Simulation summary

hexagonal Sn₃Hf₃O₂ in P-62m by MACE-MPA-0 (machine-learned potential) => bulk modulus 110 GPa
monoclinic W₂Ta₂GeSi₇ in Cm, neutral silicon vacancy (V_Si) (site 4 of 7), vs. pure elements, 36 atoms/cell by PET-OMat-S (machine-learned potential) => formation energy 2.26 eV
rhombohedral Cd₅STe₄ in R3m by SCAN => theoretical band gap 0.51 eV
HfTa2C3 in I4/mmm, B substituting for C (next to 4 Hf and 2 Ta), 1 in 15 by DFT-PBEsol => lattice constant a 3.183 Å, lattice constant c 13.47 Å, mean distance from the doped site to its 6 nearest neighbours 2.268 Å, change in volume per atom 0.583 %
monoclinic GeSiAs₂O(010) in Cc, 9.5 Å thick film by DFT-PBEsol => surface energy 0.57 J/m2
hexagonal V₆As₅P in P-62m by PET-OMat-S (machine-learned potential) => formation energy -0.51 eV/atom
trigonal Ga₂InSc₃N₆ in P3m1, oxygen substituting for nitrogen (O_N) (site 5 of 6), 1 in every 24 substituted by DFT-r2SCAN => substitution energy -2.51 eV
alpha-tin monosulfide(010) in Pnma, 8.1 Å thick film by HSE06@PBE => ionization potential 5.50 eV [experimental value: SnS (Pnma): ionisation energy 4.71 eV (single crystal, 300 K, XPS)]